DFT results

compound & system & theory & remark & NQCC C_Q for ¹⁷O [MHz] & quadrupolar asymmetry parameter η$_Q$ \\
\hline
amorphous In-Ga-Zn oxide (In:Ga:Zn = 4:2:3) & O atom (bonded to 2 In, 1 Ga and 1 Zn; 3.85 Å from the defect) at an O vacancy holding one H (charge -1; as H on metal; the missing O was bonded to 2 In and 1 Ga; nearest metals In at 1.8 Å, In at 1.8 Å, Ga at 2.1 Å, In at 3.1 Å and Ga at 3.2 Å) & DFT (r2SCAN) & such values missed their lab check; a learned potential made the glass; it may ionize in a larger cell; metals trap two of the electrons, and in HSE06 such forms are almost never as stable as charge +1 & 2.43 & 0.20 \\